Calculated properties

We ran DFT-LDA on orthorhombic Cu3Se2 (space group Cmm2, #35) and found that its average DOS within approximately ±0.4 eV of the Fermi level is 0.467 states/eV per atom.

When an orthorhombic Mo2NbTi(010) slab (space group Imm2, #44) (4.4 Å thick film) is calculated with DFT (PBE), the vacuum work function is 4.3 eV.

When D023 Al3Hf is calculated with DFT-LDA, the average DOS within approximately ±0.4 eV of the Fermi level is 0.280 states/eV per atom.

When hexagonal Ni3Hf (space group P63/mmc, #194) is calculated with DFT (PBE), the average DOS within approximately ±0.2 eV of the Fermi level is 0.257 states/eV per atom.

When tetragonal VTaAlScO8 (space group I-4, #82) is calculated with LDA+U, the mean atomic volume is 10 Å³ per atom.

When Ti2Pt2GeSi (space group P-4m2) is calculated with DFT (PBE), the lattice parameter along the a axis is 4.198 Å and the unit-cell edge length c is 5.944 Å.

We ran DFT-LDA on the Hg_Ag defect in tetragonal AgLiCl2 (space group I41/amd, #141) (1 in every 8 substituted) and found that its substitutional energy is 0.7 eV.

When a rhombohedral AlScSb2(11-20) slab (space group R3m, #160) (8.9 Å thick film) is calculated with SCAN (remark: doubtful: the cells may differ in a second way, such as a distortion that only some of them made, so their differences needn't come from the stated change), the E_vac − E_CBM is 4.8 eV.

We ran PET-OMat-S (machine-learned potential) on a tetragonal Ru2SrAs2(100) slab (space group I4/mmm, #139) (6.2 Å thick film) and found that its γ_surf is 1.3 J/m^2.

We ran GLLB-SC on a freestanding sheet of CdI2-type HfS2 (2-layer) and found that its mh* (harmonic average over directions) is 0.303 m_e.

When rhombohedral GaTiO3 (space group R3c, #161) is calculated with DFT (PBEsol), the average DOS within approximately ±0.4 eV of the Fermi level is 0.524 states/eV per atom, the spin polarization around the Fermi energy is 89.89 % and the maximum site-projected spin moment is 0.653 μ_B.

We ran HSE06@PBE on the (11-20) surface of In3P2As (space group P3m1) (6.4 Å film) and found that its theoretical bandgap is 1.2 eV.

We ran DFT (PBEsol) on the (10-11) surface of PtTe (space group R-3m) (6.8 Å film) and found that its mean nearest-neighbour distance is 2.585 Å, its film thickness (nucleus to nucleus) is 4.857 Å and its minimum nearest-neighbour distance is 2.547 Å.

When the (0001) surface of Rh3Si2 (space group P-3m1) (15.1 Å film) is calculated with DFT (PBEsol), the vacuum work function is 4.7 eV.

When the (100) surface of Co2CSe (space group Pmn21) (4.2 Å film) is calculated with PW91, the average DOS within approximately ±0.2 eV of the Fermi level is 1.036 states/eV per atom.

When the O_i⁰ defect in rhombohedral GaInO3 (space group R3c, #161) (40-atom supercell, elemental reference states) is calculated with SevenNet-0 (machine-learned potential), the formation energy is 2.1 eV.

We ran DFT (PBEsol) on the Ge_Si defect in tetragonal NiCoSi4 (space group P4/mmm, #123) (-1% (001) epitaxial strain, dopant fraction 1/16) and found that its average DOS within approximately ±0.4 eV of the Fermi level is 0.190 states/eV per atom.

We ran SevenNet-0 (machine-learned potential) on monoclinic Ni2Rh3Ru (space group C2/m, #12) and found that its mean atomic volume is 13 Å³ per atom.

We ran PET-OMAD-S (machine-learned potential) on a hexagonal Al2Sn(0001) slab (space group P6222, #180) (13.0 Å thick film) and found that its γ_surf is 0.5 J/m^2.

When a (10-10) surface slab of CdSe (around 11 angstroms thick, outermost selenium swapped out for tellurium) is calculated with HSE06 hybrid DFT, the IP is 5.5 eV.

We ran DFT (PBE) on the Cl_O defect (next to 1 W) in alpha-WO3 (space group P4/nmm, #129) (1 in every 24 substituted) (remark: doubtful) and found that its total magnetization of the cell is 0.077 μ_B and its maximum site-projected spin moment is 0.010 μ_B.

We ran DFT-LDA on the (001) surface of AlTaO4 (space group C2/m) (12.3 Å film) and found that its E_vac − E_CBM is 3.6 eV.

When a CaF2-type CoSi2(111) slab (12.4 Å thick film) is calculated with LDA (VWN) (remark: doubtful: it includes the strain energy of another functional's geometry), the γ_surf is 1.8 J/m^2.

We ran DFT-LDA on a monoclinic PdPtSe2S2(001) slab (space group P21/c, #14) (8.4 Å thick film) and found that its mean nearest-neighbour distance is 2.263 Å, its film thickness (nucleus to nucleus) is 7.685 Å and its minimum nearest-neighbour distance is 2.093 Å.